Computed values

Cs2CuScBr6 (Fm-3m) by r²SCAN+rVV10 => E(VB) − E(VB−1) 0.00 eV
PbSn2Se2S (Fmm2) by r²SCAN+rVV10 => E(VB) − E(VB−1) 0.48 eV
C21H14N2O (P2_1) by r²SCAN+rVV10 => E(VB) − E(VB−1) 0.05 eV
Cu2ZnGeTeS3 (Cm) by r²SCAN => E(VB) − E(VB−1) 0.13 eV
RbNdHgTe3 (Cmcm) by r²SCAN+rVV10 => E(VB) − E(VB−1) 0.09 eV
Rb6BrF5 (C2/m) by r²SCAN+rVV10 => E(VB) − E(VB−1) 0.01 eV
C32H20N4 (P-1) by r²SCAN+rVV10 => E(VB) − E(VB−1) 0.64 eV
LiTl2Np3O12 (R-3m) by r²SCAN => E(VB) − E(VB−1) 0.36 eV